Y3Sc2Ge3(11-22) surface [P6_3/mcm, hexagonal] by r2SCAN → electron work function 3.46 eV